| crystal | case | theory | remark | result |
|---|---|---|---|---|
| interstitial hydrogen near the interface between HfSiO₄ and Si(001) | 6.8 Å into the amorphous HfSiO4 from interface 1, the upper (001) face of Si against HfSiO4, bonded to 1 O at charge +1, bonded to 1 Hf at charge -1 | HSE06 | one site in one model | net spin moment (charge state +1) 0.00 μB; length of the H atom's shortest bond, to O (charge state +1) 0.963 Å; intrinsic atomic orbital (IAO) charge of the H atom (charge state +1) 0.41 e |
| substitutional Cd solute at the (221)[11̄0] Σ9 symmetric tilt grain boundary of fcc Al | one Cd per 0.48 nm² of grain boundary, 0 K tensile test along the boundary normal without Poisson contraction, 80-site bicrystal, smallest width 5.6 Å, boundary separation 14 Å, strain referenced to the pristine bicrystal length, tensile positive | PBEsol | - | normal stress (at 18% strain) 8.4 GPa; normal stress (at 19.5% strain) 8.9 GPa; normal stress (at 20.25% strain) 9.1 GPa; normal stress (at 21% strain) 7.0 GPa |